Simulation summary

Calculations on MnFe₇ [Fm3̄m] (in the MnNi₇ lattice) with PBEsol (remark: doubtful) yield a softest optical mode frequency at q = 0 (negative if unstable) of 126.9 cm-1.
Calculations on RbBrF₂ [R3̄m] with vdW-DF-cx yield a hole effective mass m_h* harmonically averaged over directions of 2.696 mₑ, an elastic constant C11 of 31.35 GPa, an elastic constant C12 of 19.38 GPa, an elastic constant C13 of 22.17 GPa and an elastic constant C33 of 35.97 GPa.
Measurements on Sc2O3 (Ia-3) find a formation enthalpy of -1908 kJ/mol, or -3.9557 eV/atom. With LDA, we obtain for Sc2O3 [P63/mmc] an E_f of -3.79 eV atom⁻¹.
Calculations on MgZrP₂ [R3̄m] with PBEsol yield a theoretical density of 3.981 g/cm3, a mean nearest-neighbour (NN) spacing of 2.638 Å, a unit-cell parameter a of 3.723 Å, a unit-cell edge length c of 18.50 Å and an avg. NN distance at the Mg site (6 neighbors) of 2.659 Å.
Calculations on CsCl₃ [R3̄m] with HISS (remark: doubtful) yield a hole effective mass m_h* harmonically averaged over directions of 2.290 mₑ.
With r²SCAN, we obtain for Ti2WPd [Immm] an average volume per atom of 15.5 A^3/atom.
With HSE06, we obtain for ZnSbTe [Pmn21] a density of electronic states g(E) within roughly 0.2 eV on either side of the Fermi level of 0.321 states/eV per atom.
With r²SCAN-L, we obtain for Ta5Al [Cmmm] a computed E_gap of 0.00 eV.
Calculations on CsCO₃ [R3̄c] with SevenNet-l3i5 (machine-learned potential) yield an average volume per atom of 24.3 A^3/atom.
With HSE06, we obtain for CsK2AgO2 [I4/mmm] an E_f of -0.91 eV atom⁻¹.
With HSEsol, we obtain for Mg₃Y₃Zn₂Al [P6̄2m] a computed E_gap of 0.00 eV.
With r²SCAN, we obtain for WO3 [Pm-3m] a softest optical mode frequency at q = 0 (negative if unstable) of -301.6 cm-1.
Calculations on NbCu₂Al [P4mm] with MACE-MPA-0 (machine-learned potential) yield an average volume per atom of 14.1 A^3/atom.
With r²SCAN+D3(BJ), we obtain for InSbSSe2 [P3m1] (+4.5% shear strain between [11-20] and [1-100]) a softest optical mode frequency at q = 0 (negative if unstable) of 35.20 cm-1.
With BEEF-vdW, we obtain for Cs₂KMoBr₆ [Fm3̄m] an E_f of -1.53 eV atom⁻¹.
With r²SCAN+rVV10, we obtain for MnPtO₄ [P1̄] a theoretical density of 7.914 g/cm3, a mean nearest-neighbour (NN) spacing of 1.929 Å, a unit-cell parameter a of 2.982 Å, a lattice parameter b of 5.173 Å, a unit-cell edge length c of 5.205 Å and an avg. NN distance at the Pt site (6 neighbors) of 2.013 Å.